At the DFT-PBEsol level, a rhenium substitutional on tantalum in TaCo2Al [Fm-3m] (1-in-8 replacement) shows a lattice constant a of 5.876 Å, a mean dopant–neighbour distance over the 8 closest atoms of 2.522 Å and a ΔV/V (per-atom volumes) of -0.643 %.